First-principles data

- Pd, +1.6% strain applied along the [111] axis: HSE calculated E_gap 0.00 eV; vs experiment: unstrained Pd (Fm-3m): band gap 0 eV (a metal, no gap)
- MoVNb (P3m1): r²SCAN ρ(300 K) 14.2 uOhm cm
- AlHfTi6 (P-6m2), ε_biax = +0.5% in the (0001) plane: r²SCAN relative change in the (0001) interplanar spacing -0.325 %
- ordered Hf0.5Ti0.5N (P-3m1): GGA-PBEsol wavenumber of the lowest-lying optical phonon at the Brillouin zone centre (negative if imaginary) 103.6 cm^-1, basal-plane ρe-ph at 300 K 32.07 uOhm cm, phonon-limited resistivity along the c axis at 300 K 9.161 uOhm cm, total EPC strength λ 0.395, electron mean free path at 300 K 7.542 nm
- NiPd2V (P4/mmm): SevenNet-l3i5 (machine-learned potential) formation energy from the elements -0.06 eV per atom
- RuVP (F-43m), lattice fixed to that of VRuAs: r²SCAN wavenumber of the lowest-lying optical phonon at the Brillouin zone centre (negative if imaginary) 218.6 cm^-1, average electronic part of the relative permittivity 24.91, isotropically averaged refractive index n(λ → ∞) 4.992, refractive index difference ne − no 0.000
- NbCo2Ti (Fm-3m): SevenNet-0 (machine-learned potential) (remark: without LO-TO splitting) highest phonon wavenumber at q = 0 (without LO–TO splitting) 151 cm^-1
- PdCo3Si4 (R3): PET-OMAD-S (machine-learned potential) shear modulus (VRH average) 90.02 GPa, Hill Young's modulus EH 236.9 GPa, elastic modulus C11 335.7 GPa, elastic modulus C12 150.1 GPa, elastic modulus C13 151.4 GPa, elastic modulus C33 352.2 GPa
- Ba2ZrTiS6 (Fm-3m): MACE-MPA-0 (machine-learned potential) longitudinal sound speed in the polycrystalline material 5.068 km s⁻¹, vt (polycrystal) 2.821 km s⁻¹, Debye temperature derived from elastic moduli 324.2 K
- InCdTi10 (C2/m): OFR2 formation energy from the elements -0.05 eV per atom
- CuAu5 (P-62m), lattice fixed to that of Au5Ag: TM average DOS within approximately ±0.2 eV of the Fermi level 0.310 states/eV per atom
- Sc2CF2 (R-3m), +2.25% biaxial strain in (0001), no Poisson relaxation: HSE06+D3 average nearest-neighbor distance 2.237 Å, shortest C nearest-neighbour distance 2.294 Å, largest C–ligand distance in the first coordination shell 2.294 Å